Computed values

With r2SCAN meta-GGA, we obtain for SrCu2Zn2 (C2/c) a mean atoms-in-molecules (AIM) charge on Sr of 1.38 e, a mean atoms-in-molecules (AIM) charge on Cu of -0.49 e and a mean atoms-in-molecules (AIM) charge on Zn of -0.19 e.